rev-vdW-DF2 predicts that CH3CHC* on the Si-terminated hexagonal MoSi2(10-11) surface (remark: this method missed its lab check) has a formation energy referenced to gas-phase CH4 and H2 of 2.43 eV.

CCSD(T)//ωB97X-D3(BJ) gives gaseous PtOF (name: fluorooxoplatinum) (remark: not checked against measurements; a ground state's spin is unsure) a vertical ionization potential of 11.00 eV, a vertical electron affinity of 3.67 eV and an adiabatic EA of 3.70 eV.

rev-vdW-DF2//r2SCAN+rVV10 gives the reaction Ru(tmm)(CO)3 → C7H5O3Ru* + H* (by C-H scission; Ru(tmm)(CO)3 = tricarbonyl(trimethylenemethane)ruthenium) at a full inhibitor layer of HCOOH (bound by HCOOH → CHO2* + ½ H2; 7.6 per nm²) on Ru (0001), bare (1.57 nm² cell) (remark: not checked against measurements; a higher saddle may lie on the way; an unconfirmed saddle; the inhibitors move aside, over an unknown barrier) a ΔE‡ relative to the separated reactants of 2.70 eV, a surface reaction barrier starting from the adsorbed state of 3.20 eV and a change in transition-state energy due to the inhibitor (inhibited − uninhibited, most favorable site on each) of 5.74 eV.

r2SCAN+rVV10 gives a B atom (in BCl2; bonded to 2 Cl, and to 3 Mo of the surface) of the adsorbed product of the step BCl3 → BCl2* + Cl* on bare (110)-oriented molybdenum surface (coverage 0.89 per nm²) (remark: the product may have lower forms) a d_min(B–Cl) of 1.85 Å, a longest B–Cl bond of 1.92 Å, a shortest B(adsorbate)–Mo(surface) bond length of 2.20 Å, a distance from B to the farthest surface Mo atom bonded to it of 2.45 Å and a height above the topmost non-hydrogen atom of the adsorbate-free surface of 1.6 Å.